DFT results

## the reaction WBr5(g) + 5/2 BH3(g) → W(s) + 5/2 BHBr2(g) + 5/2 H2(g)
RPBE//rev-vdW-DF2 results
remark: this method missed its lab check, putting depositions too far uphill
electronic reaction energy: -2.80 eV
reaction free energy with each gas at 1 bar (200 °C): -3.75 eV
reaction free energy with each gas at 1 bar (300 °C): -3.91 eV
reaction free energy with each gas at 1 bar (400 °C): -4.08 eV

## reaction Ru(CH2CHCH2)2(cod)(g) + 3 HCHO(g) → Ru(s) + 7 C2H2(g) + 3 CO(g) + 7 H2(g), cod: 1,5-cyclooctadiene
r2SCAN+rVV10//rev-vdW-DF2 results
remark: this method missed its lab check, putting depositions too far uphill
electronic reaction energy: 19.51 eV
reaction free energy with each gas at 1 bar (200 °C): 8.07 eV
reaction free energy with each gas at 1 bar (300 °C): 6.11 eV
reaction free energy with each gas at 1 bar (400 °C): 4.12 eV

## the reaction 5 TiCpCl3(g) + 27/2 Si2Cl6(g) + 5/2 H2(g) → Ti5Si3(s) + 24 SiCl4(g) + 5 CpH(g)
optB88-vdW//rev-vdW-DF2 results
remark: this method missed its lab check, putting depositions too far uphill
electronic reaction energy: 7.23 eV
reaction free energy with each gas at 1 bar (200 °C): 2.87 eV
reaction free energy with each gas at 1 bar (300 °C): 2.04 eV
reaction free energy with each gas at 1 bar (400 °C): 1.27 eV

## the reaction RhCp(CO)2(g) + 29/2 O3(g) → Rh(s) + 7 CO2(g) + 29/2 O2(g) + 5/2 H2O(g)
rev-vdW-DF2 results
remark: this method missed its lab check, putting depositions too far uphill
electronic reaction energy: -50.47 eV
reaction free energy with each gas at 1 bar (200 °C): -55.78 eV
reaction free energy with each gas at 1 bar (300 °C): -56.95 eV
reaction free energy with each gas at 1 bar (400 °C): -58.09 eV